Within r²SCAN, the (40-1) surface of Pd4AuB in C2/m is found to have a surface energy of 1.57 J/m2.
a (0001)-oriented TbPt2Cu3 surface in P6/mmm was studied in r²SCAN, where its surface energy equals 1.69 J/m2.
Within r²SCAN, a (101)-oriented Sc2Ir5AlB2 surface in P4/mbm is found to have a surface energy of 2.69 J/m2.
a (111)-oriented Co3Al2B2 surface in Cmmm (non-spin-polarized) was studied in r²SCAN, where its surface energy equals 1.86 J/m2.